Simulation summary

orthorhombic AcGa (Cmcm) by r²SCAN => ⟨V_Bader⟩(Ac) 31.6 Å^3, ⟨V_Bader⟩(Ga) 30.5 Å^3
Ba2BiNbO6 (C2/m) by r2SCAN shifted to the HSE06 gap+SOC => energy at which direct absorption first reaches 1 per micrometre 2.84 eV, computed excess of the optical onset over the energy gap 0.12 eV, energy at which direct absorption first reaches 10 per micrometre 3.37 eV, absorption coefficient at 589 nm from direct transitions 0.00 per μm, ideal solar cell efficiency η (thickness L = 0.5 μm, direct absorption) 6.5 %